Computed values

Compound; Case; Method; Remark; Result
Si dangling bond (backed by two Ge and one Si) with added S near the interface of HfO2/SiO2 on Si0.75Ge0.25(001) strained to Si; 0.6 Å into the Si0.75Ge0.25 from interface 4, the lower (001) face of Si0.75Ge0.25 against SiO2; TASK; "one site in one model; one charge is only metastable; a lower structure may be missing; the passivant also bonds to other atoms; the same calculation in HSE06 missed its lab check"; "transition level above valence band of Si0.75Ge0.25 (+1/-1) -0.37 eV; transition level above valence band of Si0.75Ge0.25 (0/-1) -0.76 eV"
dangling bond on a Ge atom bound to three Si atoms in the vicinity of the unstrained Si0.75Ge0.25(001)–SiO2 interface; 0.6 Å into the Si0.75Ge0.25 from interface 2; HSE06; "one site in one model; this method failed its lab check on Si and SiC"; transition level above valence band of Si0.75Ge0.25 (0/-1) 0.70 eV